With r²SCAN+U, we obtain for Mn2Sb2O7 (space group Fd-3m) a rigidity modulus of 97.4 GPa, a modulus of elasticity of 246 GPa, a Poisson's ratio σ of 0.26, a crystallographic density D_x of 5.89 g cm⁻³, a bulk modulus (K) of 174 GPa and an elastic anisotropy (universal index) of 0.01.
With r²SCAN+rVV10, we obtain for BaAgSb (space group P63/mmc) a rigidity modulus of 30.2 GPa, a modulus of elasticity of 74.3 GPa, a Poisson's ratio σ of 0.23, a crystallographic density D_x of 6.52 g cm⁻³, a bulk modulus (K) of 43.6 GPa and an elastic anisotropy (universal index) of 0.33.
With r²SCAN+rVV10, we obtain for WMo3Se2S6 (space group P3m1) a rigidity modulus of 39.4 GPa, a modulus of elasticity of 96.1 GPa, a Poisson's ratio σ of 0.22, a crystallographic density D_x of 6.09 g cm⁻³, a bulk modulus (K) of 40.5 GPa and an elastic anisotropy (universal index) of 5.3.
Calculations on Y2VGa6 (space group P-3m1) with DFT (r2SCAN) yield a rigidity modulus of 47.4 GPa, a modulus of elasticity of 120 GPa, a Poisson's ratio σ of 0.27, a crystallographic density D_x of 6.41 g cm⁻³, a bulk modulus (K) of 86.4 GPa and an elastic anisotropy (universal index) of 0.07.
With DFT (r2SCAN), we obtain for Ag2Zn2Sn (space group P4/mbm) a rigidity modulus of 16.5 GPa, a modulus of elasticity of 46.3 GPa, a Poisson's ratio σ of 0.40, a crystallographic density D_x of 8.49 g cm⁻³, a bulk modulus (K) of 79.7 GPa and an elastic anisotropy (universal index) of 3.2.
With DFT (r2SCAN), we obtain for Eu2O2Te (space group I4/mmm) a rigidity modulus of 22.8 GPa, a modulus of elasticity of 60.0 GPa, a Poisson's ratio σ of 0.32, a crystallographic density D_x of 7.27 g cm⁻³, a bulk modulus (K) of 51.0 GPa and an elastic anisotropy (universal index) of 1.8.
Calculations on Sr2CaGeN (space group P4/mmm) with r²SCAN+rVV10 yield a rigidity modulus of 36.5 GPa, a modulus of elasticity of 88.8 GPa, a Poisson's ratio σ of 0.22, a crystallographic density D_x of 3.97 g cm⁻³, a bulk modulus (K) of 52.0 GPa and an elastic anisotropy (universal index) of 0.11.
Calculations on UPdGa5 (space group P4/mmm) with DFT (r2SCAN) yield a rigidity modulus of 60.1 GPa, a modulus of elasticity of 150 GPa, a Poisson's ratio σ of 0.25, a crystallographic density D_x of 8.95 g cm⁻³, a bulk modulus (K) of 98.2 GPa and an elastic anisotropy (universal index) of 0.12.
With r²SCAN+U, we obtain for MgV4O10 (space group P-1) a rigidity modulus of 34.5 GPa, a modulus of elasticity of 88.4 GPa, a Poisson's ratio σ of 0.28, a crystallographic density D_x of 3.18 g cm⁻³, a bulk modulus (K) of 55.3 GPa and an elastic anisotropy (universal index) of 2.0.
With DFT (r2SCAN), we obtain for ScPd5Ag2 (space group I4/mmm) a rigidity modulus of 51.4 GPa, a modulus of elasticity of 138 GPa, a Poisson's ratio σ of 0.34, a crystallographic density D_x of 10.4 g cm⁻³, a bulk modulus (K) of 147 GPa and an elastic anisotropy (universal index) of 1.1.
Calculations on Y3PdO6 (space group R-3) with DFT (r2SCAN) yield a rigidity modulus of 53.2 GPa, a modulus of elasticity of 142 GPa, a Poisson's ratio σ of 0.34, a crystallographic density D_x of 5.50 g cm⁻³, a bulk modulus (K) of 148 GPa and an elastic anisotropy (universal index) of 0.17.
With DFT (r2SCAN), we obtain for Sc5ZrPt4 (space group P4/mmm) a rigidity modulus of 45.0 GPa, a modulus of elasticity of 120 GPa, a Poisson's ratio σ of 0.33, a crystallographic density D_x of 9.63 g cm⁻³, a bulk modulus (K) of 118 GPa and an elastic anisotropy (universal index) of 0.26.
Calculations on Ni4CuZn5 (space group P4/mmm) with DFT (r2SCAN) yield a rigidity modulus of 58.3 GPa, a modulus of elasticity of 156 GPa, a Poisson's ratio σ of 0.34, a crystallographic density D_x of 8.84 g cm⁻³, a bulk modulus (K) of 161 GPa and an elastic anisotropy (universal index) of 4.3.
With DFT (r2SCAN), we obtain for Mo3Al4Ge2 (space group C2) a rigidity modulus of 102 GPa, a modulus of elasticity of 254 GPa, a Poisson's ratio σ of 0.25, a crystallographic density D_x of 6.65 g cm⁻³, a bulk modulus (K) of 168 GPa and an elastic anisotropy (universal index) of 0.58.
Calculations on YTa4C4 (space group I4/m) with DFT (r2SCAN) yield a rigidity modulus of 158 GPa, a modulus of elasticity of 387 GPa, a Poisson's ratio σ of 0.23, a crystallographic density D_x of 12.1 g cm⁻³, a bulk modulus (K) of 234 GPa and an elastic anisotropy (universal index) of 0.35.
Calculations on ScRu4Ge3 (space group I4/mmm) with DFT (r2SCAN) yield a rigidity modulus of 91.4 GPa, a modulus of elasticity of 240 GPa, a Poisson's ratio σ of 0.32, a crystallographic density D_x of 9.86 g cm⁻³, a bulk modulus (K) of 217 GPa and an elastic anisotropy (universal index) of 0.51.
Calculations on Sc2PdCuAl4 (space group Amm2) with DFT (r2SCAN) yield a rigidity modulus of 68.5 GPa, a modulus of elasticity of 170 GPa, a Poisson's ratio σ of 0.24, a crystallographic density D_x of 4.56 g cm⁻³, a bulk modulus (K) of 109 GPa and an elastic anisotropy (universal index) of 0.64.
Calculations on SrPdZn3 (space group Cmcm) with DFT (r2SCAN) yield a rigidity modulus of 17.0 GPa, a modulus of elasticity of 46.7 GPa, a Poisson's ratio σ of 0.38, a crystallographic density D_x of 6.47 g cm⁻³, a bulk modulus (K) of 62.1 GPa and an elastic anisotropy (universal index) of 2.0.
With DFT (r2SCAN), we obtain for SrAg2AuIn (space group Imm2) a rigidity modulus of 16.0 GPa, a modulus of elasticity of 44.3 GPa, a Poisson's ratio σ of 0.38, a crystallographic density D_x of 8.55 g cm⁻³, a bulk modulus (K) of 61.4 GPa and an elastic anisotropy (universal index) of 0.63.
With DFT (r2SCAN), we obtain for Zr4RhSi (space group I422) a rigidity modulus of 36.8 GPa, a modulus of elasticity of 101 GPa, a Poisson's ratio σ of 0.37, a crystallographic density D_x of 7.04 g cm⁻³, a bulk modulus (K) of 132 GPa and an elastic anisotropy (universal index) of 0.53.
Calculations on Ag2AuGa (space group P4/mmm) with DFT (r2SCAN) yield a rigidity modulus of 18.1 GPa, a modulus of elasticity of 51.4 GPa, a Poisson's ratio σ of 0.42, a crystallographic density D_x of 11.8 g cm⁻³, a bulk modulus (K) of 107 GPa and an elastic anisotropy (universal index) of 6.3.
With DFT (r2SCAN), we obtain for YTiNi (space group P4/nmm) a rigidity modulus of 34.6 GPa, a modulus of elasticity of 92.4 GPa, a Poisson's ratio σ of 0.34, a crystallographic density D_x of 5.59 g cm⁻³, a bulk modulus (K) of 93.6 GPa and an elastic anisotropy (universal index) of 0.03.
Calculations on LaCuAl (space group P-62m) with DFT (r2SCAN) yield a rigidity modulus of 24.6 GPa, a modulus of elasticity of 65.2 GPa, a Poisson's ratio σ of 0.32, a crystallographic density D_x of 5.94 g cm⁻³, a bulk modulus (K) of 53.4 GPa and an elastic anisotropy (universal index) of 3.5.
With r²SCAN+U, we obtain for Na3Ni(CO3)(PO4) (space group P21/m) a rigidity modulus of 25.7 GPa, a modulus of elasticity of 69.2 GPa, a Poisson's ratio σ of 0.35, a crystallographic density D_x of 3.18 g cm⁻³, a bulk modulus (K) of 72.5 GPa and an elastic anisotropy (universal index) of 4.9.